Simulation summary

Hf5BN4 [I4/m]
functional: r²SCAN+rVV10
remark: 86% if the elements aren't told apart
share of the equilibrium shape on its main form of face: 56 %

Fe$_5$Ni$_2$ [C2/m]
functional: r²SCAN
remark: 57% if the elements aren't told apart
share of the equilibrium shape on its main form of face: 19 %

Ni7PtSi8 [P-1]
functional: r²SCAN
remark: 23% if the elements aren't told apart
share of the equilibrium shape on its main form of face: 12.5 %

Cu$_3$GeSe$_4$ [I-42m]
functional: r²SCAN+rVV10
remark: 36% if the elements aren't told apart
share of the equilibrium shape on its main form of face: 26 %

La$_4$SnTe$_3$ [I4/mmm]
functional: r²SCAN+rVV10
remark: 91% if the elements aren't told apart
share of the equilibrium shape on its main form of face: 59 %

Sc4GeS3 [I4/mmm]
functional: r²SCAN+rVV10
remark: 99% if the elements aren't told apart
share of the equilibrium shape on its main form of face: 67 %

Y$_5$Sb$_4$S [I4/m]
functional: r²SCAN
remark: 100% if the elements aren't told apart
share of the equilibrium shape on its main form of face: 66 %

Nb3Mo7 [P4/mmm]
functional: r²SCAN
remark: 61% if the elements aren't told apart
share of the equilibrium shape on its main form of face: 43 %

Sc$_5$AsSe$_4$ [Immm]
functional: r²SCAN+rVV10
remark: 99% if the elements aren't told apart
share of the equilibrium shape on its main form of face: 66 %

Zr$_8$C$_3$N$_4$ [I4/mmm]
functional: r²SCAN
remark: 99% if the elements aren't told apart
share of the equilibrium shape on its main form of face: 67 %

Ni$_2$Pt$_3$ [P-1]
functional: r²SCAN
remark: 72% if the elements aren't told apart
share of the equilibrium shape on its main form of face: 20.1 %

Sc$_2$HfN$_3$ [Immm]
functional: r²SCAN
remark: 100% if the elements aren't told apart
share of the equilibrium shape on its main form of face: 67 %

Zr$_2$Zn$_3$Al [R-3m]
functional: r²SCAN+rVV10
remark: 60% if the elements aren't told apart
share of the equilibrium shape on its main form of face: 33 %

Ca$_2$Nd$_2$NiMnO$_8$ [P2$_1$]
functional: r²SCAN
share of the equilibrium shape on its main form of face: 30 %

TlAc4Te3 [I4/mmm]
functional: r²SCAN+rVV10
remark: 88% if the elements aren't told apart
share of the equilibrium shape on its main form of face: 59 %

Cu$_2$ZnSiTe$_2$Se$_2$ [C2]
functional: r²SCAN+rVV10
remark: with most of the surface rearranged
share of the equilibrium shape on its main form of face: 36 %
flatness of the equilibrium shape: 1.04
elongation of the equilibrium shape: 1.066

Ag$_7$Sn$_3$ [C2/m]
functional: r²SCAN+rVV10
remark: 65% if the elements aren't told apart
share of the equilibrium shape on its main form of face: 34 %

Sc$_2$VTe$_4$ [Cm]
functional: r²SCAN
share of the equilibrium shape on its main form of face: 52 %

Tb5SnTe4 [I4/m]
functional: r²SCAN+rVV10
remark: 91% if the elements aren't told apart
share of the equilibrium shape on its main form of face: 56 %

Nd$_4$As$_3$S [I4/mmm]
functional: r²SCAN+rVV10
remark: 100% if the elements aren't told apart
share of the equilibrium shape on its main form of face: 67 %

NiIr$_2$ [Immm]
functional: r²SCAN
remark: 66% if the elements aren't told apart
share of the equilibrium shape on its main form of face: 40 %

Ti$_2$Ta$_3$Mo$_4$ [P-3m1]
functional: r²SCAN
remark: 57% if the elements aren't told apart
share of the equilibrium shape on its main form of face: 28.7 %

Fe5Pt [Cmmm]
functional: r²SCAN
remark: 35% if the elements aren't told apart
share of the equilibrium shape on its main form of face: 21 %

ZrVMo [Imma]
functional: r²SCAN
remark: 64% if the elements aren't told apart
share of the equilibrium shape on its main form of face: 29 %

Ti$_2$AsTe$_2$ [R-3m]
functional: r²SCAN
share of the equilibrium shape on its main form of face: 84 %
elongation of the equilibrium shape: 1

Gd$_2$NiRu$_3$ [R-3m]
functional: r²SCAN
remark: 37% if the elements aren't told apart
share of the equilibrium shape on its main form of face: 21 %

TiMo3As4 [Pm]
functional: r²SCAN
remark: 49% if the elements aren't told apart
share of the equilibrium shape on its main form of face: 29 %

Lu$_4$SiS$_3$ [I4/mmm], face: (0 0 1)
functional: GGA-PBEsol
remark: 100% if the elements aren't told apart
share of the equilibrium shape on its main form of face: 68 %

Lu2SI2 [R-3m]
functional: r²SCAN
share of the equilibrium shape on its main form of face: 89 %
elongation of the equilibrium shape: 1

Zr2NiP [P21/m]
functional: r²SCAN
remark: 66% if the elements aren't told apart
share of the equilibrium shape on its main form of face: 35.9 %

Mo$_2$Cr [Cmcm]
functional: r²SCAN
remark: 56% if the elements aren't told apart
share of the equilibrium shape on its main form of face: 35 %

Bi$_2$In$_3$O$_8$ [Pm]
functional: r²SCAN
share of the equilibrium shape on its main form of face: 61 %